Computed values

formula, case, theory, remark, number of s electrons gained within the atom's sphere on introducing the defect
amorphous In-Ga-O with In:Ga = 3:1, "In atom (with a share of the trapped electrons; neighbours O at 2.11, 2.21, 2.23 and 2.24 Å; nearest metal In at 2.81 Å; 2.28 Å from the defect) at an O vacancy holding one H (charge -1; as H on metal; the missing O was bonded to 4 In; nearest metals In at 2.0 Å, In at 2.3 Å, In at 2.3 Å, In at 2.3 Å and In at 3.6 Å)", r²SCAN, "a learned potential made the glass; it may ionize in a larger cell; metals trap two of the electrons, and in HSE06 such forms are almost never as stable as charge +1", 0.14
amorphous In-Zn-O with In:Zn = 2:1, "In atom (with a share of the trapped electrons; neighbours O at 2.13, 2.15, 2.18 and 2.20 Å; nearest metal In at 2.81 Å; 4.08 Å from the defect) at interstitial H (charge -1; as a hydroxyl; nearest metals In at 2.4 Å, In at 2.5 Å, In at 2.6 Å, Zn at 2.6 Å and In at 2.9 Å)", r²SCAN, "a learned potential made the glass; the structure isn't a minimum in HSE06; it may ionize in a larger cell; metals trap two of the electrons, and in HSE06 such forms are almost never as stable as charge +1; includes a lasting rearrangement of the glass", 0.10
a-In–Ga–Zn–O with cation ratio In:Ga:Zn = 1:4:1, "Zn atom (with a share of the trapped electrons; neighbours O at 1.98, 2.00 and 2.12 Å; nearest metal Ga at 2.47 Å; 1.71 Å from the defect) at an O vacancy (charge 0; the missing O was bonded to 1 In, 2 Ga and 1 Zn; nearest metals Ga at 1.5 Å, Zn at 1.7 Å, Ga at 2.3 Å, In at 2.3 Å and Ga at 3.5 Å)", r²SCAN, a learned potential made the glass, 0.06
a-In–Ga–Zn–O with cation ratio In:Ga:Zn = 2:1:1, "Ga atom (with a share of the trapped electrons; neighbours O at 1.85, 1.89 and 2.00 Å; nearest metal Ga at 2.56 Å; 1.57 Å from the defect) at an O vacancy (charge 0; the missing O was bonded to 1 In, 2 Ga and 1 Zn; nearest metals Ga at 1.6 Å, Ga at 1.6 Å, In at 2.2 Å, Zn at 2.4 Å and In at 3.7 Å)", r²SCAN, a learned potential made the glass, 0.09